First-principles data

Crystal, Space group, System, Method, Result
NiTaTe5, "Cmcm, orthorhombic", -, r²SCAN+rVV10, density 7.80 g/cm³; energy above competing phases -21 meV/atom; cohesive energy 4.01 eV/atom; states at Fermi level 0.27 per eV per atom
Rb2PdPo2, "Immm, orthorhombic", -, HSE06, computed band gap 0.5 eV
BaMnP, "P4/nmm, tetragonal", -, r2SCAN, net magnetic moment 0.0 μB/atom
Li4Ag2Sn, "C2/m, monoclinic", -, r²SCAN+rVV10, density 5.07 g/cm³; energy above competing phases 53 meV/atom; cohesive energy 2.57 eV/atom; states at Fermi level 0.30 per eV per atom
CuCoO(AsO4), C2/c, -, r2SCAN, net magnetic moment 0.0 μB/atom
Pb3Pa2O8, "I4/mmm, tetragonal", "gap: HSE06, wavelength: 589, thickness: 500", "HSE06, changed by as much as spin-orbit coupling changes PBE's", computed band gap with spin-orbit coupling 2.73 eV
Mg5CoO6, "C2/m, monoclinic", "double counting: following, kelvin: 600", "PBEsol+DMFT at 600 K, paramagnetic", gap of the paramagnet by DMFT 5.6 eV; paramagnet's largest lasting local moment along one axis by DMFT 2.9 μB; largest instantaneous local moment along one axis by DMFT 2.90 μB
Ba2OsH6, "Fm-3m, cubic", -, r2SCAN, density 5.98 g/cm³; cohesive energy 3.56 eV/atom
TcAl2, I4/mmm, compare: structure, PBEsol, volume in PBEsol 14.20 Å³ per atom; formation energy in PBEsol -0.375 eV per atom; largest moment on an atom in PBEsol 0.25 μB
Mn5Pd14, C2/m, -, PBE, formation energy -0.1 eV/atom
LuFe2Si2, I4/mmm, no spin, r2SCAN, density 8.01 g/cm³; cohesive energy 5.07 eV/atom; states at Fermi level 0.741 per eV per atom
CsKSn2Bi2, "P3m1, trigonal", -, HSE06, volume 41 Å³/atom